First-principles data

Crystal	Symmetry	System	Functional	Remark	Result	expt.
Hf2Si3C5	Cm	V substituting for Hf (site 1 of 2), 1 in 6	WC	doubtful: the moment doesn't fit the electron count, so bands are partly filled on this k-mesh	total spin magnetic moment of the cell 0.750 Bohr magnetons; highest spin moment of any atom 0.368 Bohr magnetons	-
tetragonal LaAlO₃	I4/mcm	Sn dopant on an Al site (Sn(Al)), on 1 of 8 sublattice sites	revPBE	doubtful: it includes the strain energy of another functional's geometry	substitution energy 7.67 eV	-
Ta2VB6	R-3m	-	DFT (PBE)	-	E_form -0.67 eV/atom	-
(100)-oriented rutile GeO₂ surface	P4₂/mnm	slab thickness = 11.1 Å	DFT (PBEsol)	-	surface energy σ 1.11 J/m2	-
monoclinic MgSn₂GeO₄	Pm	-	DFT-LDA	doubtful: it includes the strain energy of another functional's geometry	E_form -1.77 eV/atom	-
triclinic Si₆ON₇	P1	dopants close together	DFT (PBE)	-	lattice parameter a 5.733 angstrom; b-axis lattice constant 7.829 angstrom; c-axis length 7.805 angstrom; shortest O···O pair distance d_min 2.530 angstrom	-
(112̄0)-oriented hexagonal TaInS₂ surface	P6̄m2	slab thickness = 6.7 Å	DFT (PBEsol)	-	E_vac − EF 4.32 eV	-
(100)-oriented orthorhombic NbW surface	Cmmm	slab thickness = 11.2 Å	DFT (PBE)	doubtful: it includes the strain energy of another functional's geometry	surface energy σ 3.34 J/m2	-
monoclinic Hf₃Ti₂NbN₆	Pm	neutral missing Hf atom (v(Hf)) (site 1 of 3), pure-element reservoirs, 24-atom supercell	MACE-MPA-0 (machine-learned potential)	-	defect formation energy 3.77 eV	-
tetragonal CuO	P4₂/mmc	neutral missing O atom (v(O)), 32-atom cell, O-rich growth conditions	DFT (r2SCAN)	-	defect formation energy 2.22 eV	-
PdSe2	Pa-3	(010) surface, 6.3 Å film	revPBE	doubtful: it includes the strain energy of another functional's geometry	surface energy σ -0.12 J/m2	-
(010)-oriented orthorhombic SnSiO₄ surface	Cmmm	slab thickness = 12.9 Å	HSE06@PBE	-	calculated bandgap 3.25 eV	-
rhombohedral GaAlO₃	R3̄	-	PET-MAD-S 1.6+D3(BJ) (machine-learned potential)	-	volume per atom 9.0 Å³ per atom	-
monoclinic Ti₂Sn₃Se₁₀	C2/m	-	r²SCAN+D3(BJ)	-	volume per atom 24.7 Å³ per atom	-
trigonal YScInN₃	P3m1	Hg dopant on an In site (Hg(In)), on 1 of 4 sublattice sites	DFT (r2SCAN)	-	total spin magnetic moment of the cell 0.999 Bohr magnetons; highest spin moment of any atom 0.102 Bohr magnetons	-
orthorhombic Na₃Ag₂F₅	Immm	-	DFT (PBE)	-	lattice parameter a 3.378 angstrom; b-axis lattice constant 4.851 angstrom; c-axis length 17.43 angstrom	-
K2TaNbO6	P4/mmm	neutral H interstitial, 40-atom cell	DFT (PBE)	-	calculated max. energy gap near EF 1.712 eV; calculated HOMO-LUMO energy gap ΔEHL 0.000 eV	undoped KTa0.5Nb0.5O3 (alloy): band gap = 3.6 eV
Cs₂O	-	film, in (112̄0) orientation,, thickness ~8 Å, Rb replacing the outermost Cs atoms	DFT (PBE)	-	nearest-neighbor distance averaged over all atoms 2.616 angstrom; vertical distance between the top and bottom atoms 6.625 angstrom; first-neighbor distance from a substitutional site to the film's host atoms 2.537 angstrom	-
Cs₂AgInCl₆ double perovskite	-	-	r²SCAN+D3(BJ)	doubtful: it includes the strain energy of another functional's geometry	E_form -1.74 eV/atom	-
tetragonal LaSc	P4/mmm	-	DFT-LDA	-	calculated bandgap 0.00 eV	-
orthorhombic HfZrTi₄V₂Si₈	Cmmm	-	PET-OMat-S (machine-learned potential)	-	E_form -0.43 eV/atom	-
rhombohedral Ga₄Al₃As₇	R3m	neutral missing As atom (v(As)) (site 6 of 7), pure-element reservoirs, 56-atom supercell	SevenNet-l3i5 (machine-learned potential)	-	defect formation energy 3.60 eV	-
AlInB4N6	Cm	-	HSE06@PBE	-	calculated bandgap 4.14 eV	-
cubic Ge₇C	P4̄3m	B dopant on a C site (B(C)), on 1 of 4 sublattice sites	DFT (PBEsol)	doubtful	electronic DOS in a window of about ±0.4 eV centered on the Fermi energy 0.144 states/eV per atom	-
Sn3Se2S2O2	-	sheet	PET-OMat-S (machine-learned potential)	-	enthalpy of mixing from the two-dimensional end members Sn₃Se₄S₂ and Sn₃S₂O₄ of the same structure type 16.75 meV per atom	-
(110)-oriented CdTe surface	-	slab thickness = 9.1 Å	DFT (PBE)	-	surface energy σ 0.20 J/m2	-
TiWAl6	P4/mmm	neutral W-on-Ti antisite, 32-atom cell	DFT (PBE)	-	electronic DOS in a window of about ±0.4 eV centered on the Fermi energy 0.358 states/eV per atom	-
(101̄0)-oriented α-NaS surface	P6̄2m	slab thickness = 11.1 Å	PET-OMAD-S+D3(BJ) (machine-learned potential)	-	surface energy σ 0.74 J/m2	-
Ge2HfN4	Cc	O substituting for N (site 4 of 4), 1 in 16	DFT (PBEsol)	-	lattice parameter a 6.437 angstrom; b-axis lattice constant 9.897 angstrom; c-axis length 5.904 angstrom; ⟨d⟩ from the doped site to its 3 NNs 2.065 angstrom; change in cell volume per atom 2.242 %	-
(100)-oriented tetragonal ZrTiO₄ surface	I4̄m2	slab thickness = 7.8 Å	HSE03	-	electron affinity (EA) 3.32 eV	-
Sc4Au4SnGe3	P-43m	-	DFT (r2SCAN)	-	polycrystalline shear wave velocity 2.334 km/s; elastic Debye temperature θD 282.4 K	-
(001)-oriented cubic ZrN surface	-	slab thickness = 6.8 Å	optB86b-vdW	-	E_vac − EF 2.54 eV	ZrN (Fm-3m): work function = 3.9 eV